Computed values

## Cu<sub>2</sub>Pt in P2<sub>1</sub>/m, (010) surface plane, thickness t = 5.4 Å
MEAM (force field) results
E<sub>surf</sub>: 1.77 J/m^2

## HfTiN2 in P4/mmm, (110) surface, 4.4 Å film
PBE results
remark: doubtful: it includes the strain energy of another functional's geometry
E<sub>surf</sub>: 1.37 J/m^2

## Mo<sub>2</sub>Ta in Cmcm, (001) surface plane, thickness t = 11.2 Å
MACE-MPA-0 (machine-learned potential) results
E<sub>surf</sub>: 2.87 J/m^2

## ordered Hf<sub>0.5</sub>Ti<sub>0.5</sub>Si in Pmn2<sub>1</sub>, (100) surface plane, thickness t = 7.4 Å
PBE results
remark: doubtful: it includes the strain energy of another functional's geometry
E<sub>surf</sub>: 1.90 J/m^2

## Ga<sub>3</sub>P<sub>2</sub>As in P3m1, (11-20) surface plane, thickness t = 7.7 Å
PBE results
remark: doubtful: it includes the strain energy of another functional's geometry
E<sub>surf</sub>: 0.63 J/m^2

## ordered Zr<sub>0.5</sub>Ti<sub>0.5</sub>Si<sub>2</sub> in Amm2, (010) surface plane, thickness t = 7.2 Å
PBEsol results
E<sub>surf</sub>: 2.14 J/m^2

## CsScF4 in I-4m2, (100) surface, 8.1 Å film
optB88-vdW results
remark: doubtful: it includes the strain energy of another functional's geometry
E<sub>surf</sub>: 0.08 J/m^2

## In<sub>4</sub>CdAs<sub>4</sub>S in R3m, (11-20) surface plane, thickness t = 8.7 Å
PBE+D3(BJ) results
remark: doubtful: it includes the strain energy of another functional's geometry
E<sub>surf</sub>: 0.59 J/m^2